Task: estimate the PBEsol result for Ni2AuCuN (space group P4/mmm).
Answer: theoretical density 11.79 g cm⁻³, mean NN distance 2.048 Å, unit cell dimension a 3.752 Å, lattice parameter c 3.920 Å and mean bond length between the Ni site and its 2 nearest neighbours 1.876 Å

Experiment gives VS (hexagonal, P63/mmc) a density of 4.89 g/cm³ (theoretical density).
Task: estimate the r²SCAN result for VS (space group Fm-3m) (remark: not the ground state).
Answer: theoretical density 4.058 g cm⁻³, mean NN distance 2.570 Å, unit cell dimension a 5.141 Å and minimum nearest-neighbour distance for V 2.570 Å

Q: What does PBEsol give for MgW₅Se₈ (space group #216)?
A: The theoretical density is 8.807 g cm⁻³, the mean NN distance is 2.440 Å, the unit cell dimension a is 10.59 Å and the mean first-shell distance ⟨R⟩ for the W site is 2.557 Å.

Task: estimate the PBEsol result for Mo₂Cr₃Fe (space group #166).
Answer: theoretical density 9.014 g cm⁻³, mean NN distance 2.479 Å, unit cell dimension a 4.668 Å, lattice parameter c 11.82 Å and mean bond length between the Mo site and its 16 nearest neighbours 2.799 Å

Q: What does r²SCAN give for InGaNSb (space group P3m1)?
A: The theoretical density is 6.401 g cm⁻³, the mean NN distance is 2.360 Å, the unit cell dimension a is 3.432 Å, the lattice parameter c is 16.29 Å and the mean first-shell distance ⟨R⟩ for the Ga site is 2.031 Å.

Task: estimate the PBEsol result for Co₆Pt₂FeNi (space group #38).
Answer: theoretical density 12.22 g cm⁻³, mean NN distance 2.453 Å, unit cell dimension a 4.070 Å, lattice parameter b 2.577 Å, lattice parameter c 22.25 Å and mean bond length between the Pt site and its 12 nearest neighbours 2.669 Å

Task: estimate the r²SCAN result for IrTl₂BiO₈ (space group #65).
Answer: theoretical density 9.489 g cm⁻³, mean NN distance 2.029 Å, unit cell dimension a 6.916 Å, lattice parameter b 7.157 Å, lattice parameter c 6.632 Å and mean bond length between the Tl site and its 6 nearest neighbours 2.239 Å

Q: What does r²SCAN give for Li₃LuAs₂ (space group #164)?
A: The theoretical density is 5.695 g cm⁻³, the mean NN distance is 2.594 Å, the unit cell dimension a is 4.177 Å, the lattice parameter c is 6.671 Å and the mean bond length between the Lu site and its 14 nearest neighbours is 3.166 Å.